{"compound": "C15H14BrN3O4", "space_group": "P2_1, no. 4", "method": "r2SCAN+rVV10", "nearest-neighbour H–Br distance [angstrom]": 2.24}
{"compound": "orthorhombic perovskite LuCeO3", "method": "r2SCAN+U", "nearest-neighbour Lu–O distance [angstrom]": 2.20, "nearest-neighbour Ce–O distance [angstrom]": 2.33}
{"compound": "K5C3N6", "space_group": "Im-3m, no. 229", "method": "r²SCAN", "nearest-neighbour C–N distance [angstrom]": 1.23, "nearest-neighbour K–N distance [angstrom]": 2.75}
{"compound": "Mo3CsTe3", "space_group": "P6_3/m, no. 176", "method": "r2SCAN+rVV10", "shortest Mo–Mo bond length [angstrom]": 2.64, "nearest-neighbour Mo–Te distance [angstrom]": 2.82, "nearest-neighbour Cs–Te distance [angstrom]": 3.83}
{"compound": "La2CeNiPt2Sn3", "space_group": "Amm2", "method": "r²SCAN", "nearest-neighbour Ni–Sn distance [angstrom]": 2.73, "nearest-neighbour Pt–Sn distance [angstrom]": 2.96, "nearest-neighbour Ce–Pt distance [angstrom]": 3.06, "nearest-neighbour La–Pt distance [angstrom]": 3.10}
{"compound": "GaAuMn", "space_group": "P-6m2, no. 187", "method": "r²SCAN", "nearest-neighbour Au–Ga distance [angstrom]": 2.52, "nearest-neighbour Mn–Au distance [angstrom]": 2.93}
{"compound": "Al7Ag3", "space_group": "P-1, no. 2", "method": "r²SCAN", "shortest Al–Al bond length [angstrom]": 2.76, "nearest-neighbour Ag–Al distance [angstrom]": 2.78}
{"compound": "Mo2W", "space_group": "Cmcm, no. 63", "method": "r²SCAN", "shortest Mo–Mo bond length [angstrom]": 2.73, "nearest-neighbour W–Mo distance [angstrom]": 2.73}